bare C54-TiSi2(001), surface Ti atom (bonded to 8 Si, and to Cl and W of the adsorbate; level with the adsorbate-free surface's top heavy atom; one of 2 alike) beside reacted WCl6 (split into Cl3W (on Si and Ti) and 3 × Cl (on Ti)), coverage 0.64 per nm² by PBEsol ΔSCF on r2SCAN+rVV10 geometries (remark: its lab check passed, but had no case like this; the thin slab distorts; the surface is metastable, as it has a lower form; other products may be lower) → Ti 2p3/2 CLS relative to the substrate component 0.59 eV
hydroxyl-covered anatase TiO2(001) with a terminal OH density of 4.7 × 10¹⁴ cm⁻², Ti atom (in I3Ti; bonded to 3 I, and to 2 O of the surface) of the adsorbed product of the step O-H* + TiI4 → O-TiI3* + HI, at a coverage of 0.78/nm² by HSE06 ΔSCF on r2SCAN+rVV10 geometries (remark: not checked against measurements; the real surface's full reconstruction is left out; the product may have lower forms; less sure for a transition metal in a compound) → core-level Ti 2p3/2 binding-energy shift (relative to Ti bonded to 4 I in gaseous titanium tetraiodide) -0.70 eV